Computed values

formula & system & method & remark & result \\
\hline
reaction Al(Me-amd)(C2H5)* → Al(Me-amd)* + C2H5* on Al/Cu-terminated η2-CuAl(001) (axes b < c < a) & Me-amd: N,N'-dimethylacetamidinate & harmonic transition-state theory on optB88-vdW//rev-vdW-DF2 & the same calculation in rev-vdW-DF2 missed its lab check on barriers; a much lower path may exist & log10(k$_{f}$/s⁻¹) at 200 °C -2.8; log10(k$_{f}$/s⁻¹) at 300 °C 0.5; log10(k$_{f}$/s⁻¹) at 400 °C 2.9; log10(k$_{rev}$/s⁻¹) at 300 °C, per site at unit coverages 5.8 \\
Mo(CH$_{2}$CHCHCH$_{2}$)$_{3}$(a) → Mo(CH$_{2}$CHCHCH$_{2}$)$_{2}$(CH$_{2}$CHCCH$_{2}$)(a) + H(a) on the Mo(110) surface with a preadsorbed oxygen density of 11.4 atoms/nm² & periodic surface cell of 1.75 square nanometres & harmonic transition-state theory on rev-vdW-DF2 & this method missed its lab check on clean surfaces' barriers; the layer has a lower arrangement that the search missed; the barrier may be far too high, as the path may not begin at the reactant's lowest pose; the layer rearranges into a higher form than its reference, and a lower one may exist; may be too fast, as any rise to the separated fragments isn't counted & log10(k$_{f}$/s⁻¹) at 200 °C 0.3; log10(k$_{f}$/s⁻¹) at 300 °C 2.6; log10(k$_{f}$/s⁻¹) at 400 °C 4.2 \\
Ru(cyclo-CCHCHCHCH)* → Ru* + cyclo-CCHCHCHCH* on Ru(10-11) & - & harmonic transition-state theory on r2SCAN+rVV10//rev-vdW-DF2 & the same calculation in rev-vdW-DF2 missed its lab check on barriers; an adsorbate's ring lies on the surface, and has nearly left its metal & log10(k$_{f}$/s⁻¹) at 200 °C 5.6; log10(k$_{f}$/s⁻¹) at 300 °C 7.0; log10(k$_{f}$/s⁻¹) at 400 °C 7.9 \\
dissociation of adsorbed NiCl into adsorbed Ni and Cl on Si-terminated NiSi$_{2}$(111) precovered with 15.6 Ni per nm² & periodic surface cell of 1.15 square nanometres & harmonic transition-state theory on RPBE//rev-vdW-DF2 & the saddle has no imaginary mode on a rigid slab & log10(k$_{f}$/s⁻¹) at 200 °C 4.5; log10(k$_{f}$/s⁻¹) at 300 °C 6.0; log10(k$_{f}$/s⁻¹) at 400 °C 7.0; log10(k$_{rev}$/s⁻¹) at 300 °C, per site at unit coverages 11.9 \\